Computed values

Calculations on tetragonal Zr-Ti-Ag compound ZrTiAg [I4mm, #107] with EAM (force field) yield a volume of 19.6 Å3/atom.
With hybrid DFT (HSE06), we obtain for trigonal strontium scandium titanium oxide SrSc₂TiO₆ [P3̄m1, #164] a theoretical energy gap of 3.19 eV.
Calculations on rhombohedral Pt₂Ti₂GeSi [R3m, #160] with DFT-PBEsol yield a Debye characteristic temperature from elastic data of 348.7 K.
With DFT (r2SCAN), we obtain for monoclinic Ag-In compound Ag₆In [C2/m, #12] an average bond length from Ag to its 12 closest atoms of 2.934 angstrom.
Calculations on rhombohedral magnesium aluminum telluride MgAl₂Te₄ [R3̄m, #166] with r2SCAN+D3(BJ) (remark: without LO-TO splitting) yield an ω_max(Γ) of 408 cm⁻¹.
Calculations on rhombohedral magnesium gallium hafnium oxide MgGa₂HfO₆ [R3, #146] (-2.4% [112̄0] uniaxial strain) with DFT-PBEsol yield a lowest optical phonon frequency at Γ (imaginary shown as negative) of 138.2 cm⁻¹, a mean high-frequency relative permittivity of 4.298 and an isotropically averaged refractive index n(λ → ∞) of 2.073.
Calculations on orthorhombic Ag-Sn compound AgSn [Cmcm, #63] with DFT (r2SCAN) yield a volume of 22.1 Å3/atom.
Calculations on tetragonal CaCu₂GeSe₄ [I4̄2m, #121] with PET-MAD-S 1.6 (machine-learned potential) yield a volume of 23.9 Å3/atom.